Simulation summary

We ran PBE0-D3(BJ) on the gas-phase reaction Al(CH3CH(CH2)CH3)2(EtCp) → AlH(CH3CH(CH2)CH3)(EtCp) + CH3C(CH2)CH3 and found that its magnitude of the transition state's imaginary frequency is 585 cm-1, its C-H distance in the transition state (breaking bond) is 1.756 Å, its Al-C distance in the transition state (breaking bond) is 2.129 Å and its Al-H distance in the transition state (forming bond) is 1.67 Å.

We ran r²SCAN with HSE06 band edges on As on the Nb site in trigonal lithium niobate and found that its lowest stable charge is -2 e.

When OH(ads) on tetragonal MoSi₂(112), Si termination (surface cell area 1.24 nm²) is calculated with r²SCAN+rVV10//rev-vdW-DF2 (remark: not checked against measurements), the mean formation energy per adsorbate (0.8 per nm², against H2O(g) and H2(g)) is -1.48 eV, the mean formation energy per adsorbate (3.2 per nm², against H2O(g) and H2(g)) is -1.38 eV and the mean formation energy per adsorbate (4.8 per nm², against H2O(g) and H2(g)) is -1.33 eV.

We ran r²SCAN-D4/SMD//B3LYP-D4 on the H₂O₂ + SiH₂(GeH₃)₂ reaction yielding SiH₂(OOH)(GeH₃) + GeH₄ in water (1 mol dm⁻³ in pure water, undissociated forms, no explicit solvent) (remark: checked against only a few measurements) and found that its Gibbs energy of reaction at 25 °C is -40.9 kJ/mol.

We ran r²SCAN+rVV10 on w-InN with a 180° domain wall on (11-20) (armchair domain wall between opposite polarities, -2% biaxial strain transverse to the polar axis) (remark: not checked against measurements; one structure has almost no gap) and found that its wall energy is 295.8 mJ/m² and its barrier for the whole wall to move one step is 258.7 mJ/m².

When polar orthorhombic (Pca21) Hf0.5Zr0.5O2 with Si on 9.38% of the cation sites (stress-free, one quasi-random Zr15Hf14Si3O64 cell) is calculated with r²SCAN+rVV10, the volume per cation site is 33.23 Å³ and the mean polar displacement of the anions from their fluorite sites is 0.195 Å.

We ran detailed balance with unit sticking on RPBE//rev-vdW-DF2 on AlH(CH3)Cl adsorbed on Al/Ir-terminated IrAl(110) (remark: the same calculation in rev-vdW-DF2 missed its lab check on binding energies; a bond is so stretched that an adsorbate may be little more than its pieces) and found that its log10 of the desorption rate constant in s⁻¹ (200 °C) is -6.4, its log10 of the desorption rate constant in s⁻¹ (300 °C) is -2.3 and its log10 of the desorption rate constant in s⁻¹ (400 °C) is 0.6.

We ran LAK on r²SCAN geometries on an O atom (bonded to 5 Zn; 2.52 Å from the defect) at interstitial H (charge -1; as H on metal; nearest metals Zn at 1.7 Å, Zn at 1.9 Å, Zn at 2.1 Å, Ga at 2.7 Å and Zn at 2.7 Å) in a-InGaZnO₄ at a low density of 5.53 g/cm³ (remark: such values missed their lab check; a learned potential made the glass; usually not the lowest form at this charge) and found that its quadrupole coupling C_Q of ¹⁷O is 2.95 MHz.

When an adatom of silicon on the (111)-oriented molybdenum surface (Si at its most stable site, 1.9 atoms/nm²) is calculated with rev-vdW-DF2, the vibrational frequency of Si in the fixed host (lowest of three modes) is 179 cm⁻¹, the vibrational frequency of Si in the fixed host (middle of three modes) is 182 cm⁻¹ and the vibrational frequency of Si in the fixed host (highest of three modes) is 289 cm⁻¹.

When the gas-phase dissociation Co(C2Me2)(CO)(NO)⁺ → Co(CO)(NO)⁺ + MeC≡CMe (C2Me2: 2-butyne) is calculated with ωB97M-V//ωB97X-D3(BJ) (remark: not checked against measurements; spin-contaminated), the dissociation energy at 0 K is 1.83 eV.

We ran non-spin-polarized r²SCAN+rVV10//rev-vdW-DF2 in VASP on the SiBr₂* → SiBr* + Br* step on a TiSi(210) slab (remark: the same calculation in rev-vdW-DF2 missed its lab check; these minima needn't be the lowest) and found that its forward barrier from the local minimum just before the transition state is 0.179 eV and its reverse barrier from the local minimum just after the transition state is 0.195 eV.

When the band of the C-C stretch of CH2 bonded to C and Si (mixed with the rock of CH3 bonded to C; C-C stretch of CH3 bonded to C; the lower in wavenumber of 2 such; one mode per cell) at the reacting site after the step O-H* + Si(nPr)(OMe)3 → O-Si(nPr)(OMe)2* + MeOH on (101)-oriented alpha-cristobalite SiO₂ with 4.9 Q3 Si-OH surface sites per nm² (cell area 1.6 nm²) is calculated with DFT-PBEsol (remark: such values missed their lab check in r2SCAN+rVV10; the product may have lower forms), the harmonic wavenumber is 881 cm-1.

We ran rev-vdW-DF2 on CHNH₂ on the Ni/Si-terminated (111) surface of NiSi (remark: this method missed its lab check) and found that its formation energy (against CH4(g), NH3(g) and H2(g)) is 0.41 eV.

We ran transition-state theory on r²SCAN+rVV10 on the reaction N-H* + Ru(EtCp)2 → N-Ru(EtCp)* + EtCpH (Ru(EtCp)2 = bis(ethylcyclopentadienyl)ruthenium) at a full inhibitor layer of butyltrihydroxysilane (bound by Si(nBu)(OH)3 + NH2* → SiC4H11O3* + NH3; 3.4 per nm²) on amorphous Si3N4 with 4.3 NH2 and 4.3 NH per nm² (1.16 nm² cell, gas at 10 Pa) (remark: not checked against measurements; from a constrained structure, not a true saddle; its edge-sharing tetrahedra may be unusually reactive; one patch of a glass that a learned potential made; the final products' energy is unknown; the slab has a lower form; with estimated vibrations) and found that its log10 of the net rate per site in s⁻¹, ignoring competing reactions (150 °C) is -65.7, its log10 of the net rate per site in s⁻¹, ignoring competing reactions (250 °C) is -53.4 and its log10 of the net rate per site in s⁻¹, ignoring competing reactions (350 °C) is -45.0.

We ran harmonic transition-state theory on RPBE//rev-vdW-DF2 on the reaction HCOO* → HCO* + O* on Ru(10-11) and found that its log10 of the forward rate constant in s⁻¹ (200 °C) is 1.1, its log10 of the forward rate constant in s⁻¹ (300 °C) is 3.1, its log10 of the forward rate constant in s⁻¹ (400 °C) is 4.5 and its log10 of the backward rate constant in s⁻¹ (300 °C, per site at unit coverages) is 0.6.

We ran CCSD(T)//ωB97X-D3(BJ) on gaseous OsH (name: osmium monohydride) (remark: not checked against measurements; spin-contaminated) and found that its vertical electron affinity is 0.96 eV.